Within PBE, Bi$_{4}$NO$_{4}$Br (C2/m) (-3% [010] uniaxial strain) is found to have a strain energy of 6.427 meV/atom and a longitudinal stress in uniaxial tension (+) or compression (−) of -3.504 GPa. Pb$_{3}$ZrSn$_{2}$O$_{9}$ (Pmm2) (+1% isotropic strain within the (001) plane) was studied in PBEsol, where its strain energy equals 2.111 meV/atom and its mean in-plane normal stress in the tension-positive convention equals 2.463 GPa. Within rigid-ion Morse (force field), BaSrTi$_{2}$O$_{6}$ (R3m) (-2% isotropic strain within the (0001) plane) (remark: doubtful) is found to have a strain energy of 12.33 meV/atom and a mean in-plane normal stress in the tension-positive convention of -8.239 GPa. Within PET-OMat-S+D3(BJ) (machine-learned potential), In$_{3}$GaSe$_{2}$S$_{2}$ (P3m1) (-1.5% isotropic strain within the (0001) plane) is found to have a strain energy of 3.238 meV/atom and a mean in-plane normal stress in the tension-positive convention of -1.361 GPa.